Calculated properties

Al3Mn2Si2 in Cm by r²SCAN -> shear modulus 99.7 GPa, Young's modulus of elasticity 236 GPa, Poisson ratio (ν) 0.18, ρ_calc 4.45 g/cm³, bulk modulus of elasticity 123 GPa, elastic anisotropy (universal index) 0.25
Sc2Rh2Ga3Ge in Cm by r²SCAN -> unscreened plasma frequency 4.41 eV, Fermi velocity vF (rms) 5.10 ×10⁵ m/s, ρλ 13.5 ×10⁻¹⁶ Ω m², minimum unscreened plasma frequency 3.66 eV, plasma frequency along the direction where it is highest 5.08 eV, resistivity scaling figure of merit ρλ for the best axis 9.96 ×10⁻¹⁶ Ω m²
NaMn(SCN)3·3H2O in P-3 by r²SCAN+rVV10 -> N 2p orbital occupancy per atom 3.8, normalized first moment of the occupied N 2p projected density of states about the VBM -4.34 eV, H 1s orbital occupancy per atom 0.4, normalized first moment of the occupied H 1s projected density of states about the VBM -8.31 eV, S 3p orbital occupancy per atom 4.3, normalized first moment of the occupied S 3p projected density of states about the VBM -2.85 eV
MnNa2GeSe4 in I-4 by r²SCAN+rVV10 -> density of states effective mass for electrons 1.6 m_e, conduction band effective density of states Nc at 300 K 5.2e+19 cm^-3, energy of the next same-spin conduction band above the lowest conduction band 0.35 eV, hole effective mass 3.9 m_e, density of states effective mass of holes 4.7 m_e, hole effective density of states (Nv) at 300 K 2.6e+20 cm^-3